Q: What does r2SCAN give for Sc2VC3 in Pbam?
A: The absorption of a small sphere in water (400 to 700 nm) is 15 μm²/μm³ and the absorption of a small sphere in water (700 to 1350 nm) is 8.1 μm²/μm³.